{"formula": "m-ZrO2 in P21/c co-substituted on the anion sublattice by N (1.56%) and H (1.56%)", "case": "stress-free, Zr32O62NH cell", "xc": "DFT-r2SCAN", "remark": "not checked against measurements", "mean electronic dielectric constant": 4.91}
{"formula": "anion-substituted t-phase ZrO2 (P42/nmc) with 1.56% N and 1.56% Cl on anion sites", "case": "stress-free, Zr32O62NCl cell", "xc": "DFT (LDA)", "remark": "not checked against measurements", "mean electronic dielectric constant": 5.63}
{"formula": "(Si, Ce) co-doped monoclinic Hf0.5Zr0.5O2 (P21/c) with 3.12% Si and 3.12% Ce on the cation sites", "case": "stress-free, one quasi-random Hf15Zr15SiCeO64 cell", "xc": "r2SCAN+rVV10", "remark": "not checked against measurements", "mean electronic dielectric constant": 4.72}
{"formula": "Sr-substituted m-phase Hf0.25Zr0.75O2 (P21/c) with a Sr cation fraction of 6.25% and a compensating O-vacancy fraction of 3.12%", "case": "stress-free, one quasi-random Zr23Hf7Sr2O62 cell", "xc": "DFT-PBEsol", "remark": "not checked against measurements", "mean electronic dielectric constant": 5.10}
{"formula": "tetragonal P42/nmc HfO2 with Y and W substituting 6.25% and 3.12% of the cations, respectively", "case": "stress-free, one quasi-random Hf29Y2WO64 cell", "xc": "DFT-PBEsol", "remark": "not checked against measurements; the tetragonal cell is distorted, and is tetragonal only on average; the atoms moved further after the cell was relaxed, which leaves some stress", "mean electronic dielectric constant": 5.21}
{"formula": "Ba-substituted m-phase Hf0.25Zr0.75O2 (P21/c) with a Ba cation fraction of 3.12% and a compensating O-vacancy fraction of 1.56%", "case": "stress-free, one quasi-random Zr24Hf7BaO63 cell", "xc": "DFT-HSE06", "remark": "not checked against measurements", "mean electronic dielectric constant": 4.44}
{"formula": "La,Y-codoped polar orthorhombic (Pca2_1) HfO2 with La on 3.12% and Y on 3.12% of the cation sites and compensating vacancies on 1.56% of the O sites", "case": "stress-free, one quasi-random Hf30LaYO63 cell", "xc": "DFT-PBEsol", "remark": "not checked against measurements", "mean electronic dielectric constant": 5.10}
{"formula": "tetragonal P42/nmc ZrO2 with Ca and Mo substituting 6.25% and 6.25% of the cations, respectively", "case": "stress-free, one quasi-random Zr28Ca2Mo2O64 cell", "xc": "DFT (LDA)", "remark": "not checked against measurements", "mean electronic dielectric constant": 5.64}
{"formula": "tetragonal P42/nmc ZrO2 with Ba and Mo substituting 3.12% and 3.12% of the cations, respectively", "case": "stress-free, one quasi-random Zr30BaMoO64 cell", "xc": "DFT (LDA)", "remark": "not checked against measurements", "mean electronic dielectric constant": 5.62}
{"formula": "P42/nmc tetragonal Hf0.75Zr0.25O2 containing 6.25% germanium on the metal sites", "case": "stress-free, one quasi-random Hf23Zr7Ge2O64 cell", "xc": "DFT-HSE06", "remark": "not checked against measurements; the tetragonal cell is distorted, and is tetragonal only on average; the cell is held, and may deform if free", "mean electronic dielectric constant": 4.46}
{"formula": "Ca-substituted m-phase Hf0.75Zr0.25O2 (P21/c) with a Ca cation fraction of 6.25% and a compensating O-vacancy fraction of 3.12%", "case": "stress-free, one quasi-random Hf23Zr7Ca2O62 cell", "xc": "DFT-PBEsol", "remark": "not checked against measurements", "mean electronic dielectric constant": 4.89}
{"formula": "tetragonal P42/nmc HfO2 with Sr and Mo substituting 6.25% and 6.25% of the cations, respectively", "case": "stress-free, one quasi-random Hf28Sr2Mo2O64 cell", "xc": "DFT (LDA)", "remark": "not checked against measurements; the tetragonal cell is distorted, and is tetragonal only on average", "mean electronic dielectric constant": 5.31}
{"formula": "Pca2₁ ZrO2 with 6.25% Y on cation sites and 3.12% Cl on anion sites", "case": "stress-free, one quasi-random Zr30Y2O62Cl2 cell", "xc": "DFT-PBEsol", "remark": "not checked against measurements", "mean electronic dielectric constant": 5.51}
{"formula": "(Si, Ti) co-doped monoclinic HfO2 (P21/c) with 6.25% Si and 6.25% Ti on the cation sites", "case": "stress-free, one quasi-random Hf28Si2Ti2O64 cell", "xc": "DFT-r2SCAN", "remark": "not checked against measurements; a more distorted form of the stress-free monoclinic phase is lower", "mean electronic dielectric constant": 4.60}
{"formula": "(Si, Sn) co-doped monoclinic HfO2 (P21/c) with 6.25% Si and 6.25% Sn on the cation sites", "case": "stress-free, one quasi-random Hf28Si2Sn2O64 cell", "xc": "DFT-PBEsol", "remark": "not checked against measurements", "mean electronic dielectric constant": 4.87}
{"formula": "Y- and V-codoped o-Hf0.5Zr0.5O2 (Pca2₁), Y at 9.38% and V at 9.38% of the cation sublattice", "case": "stress-free, one quasi-random Hf13Zr13Y3V3O64 cell", "xc": "DFT-r2SCAN", "remark": "not checked against measurements; the polar phase is strongly distorted", "mean electronic dielectric constant": 4.99}